First-principles data

GGA-PBEsol gives the (101) face of tetragonal Hf3Si2 (P4/mbm) (8.0 Å thick) a D(E) averaged from about 0.2 eV below to about 0.2 eV above EF of 0.811 states/eV per atom. MVS predicts that the (010) face of orthorhombic TiTaNi2Si2 (Amm2) (5.9 Å thick) has a D(E) averaged from about 0.2 eV below to about 0.2 eV above EF of 0.684 states/eV per atom.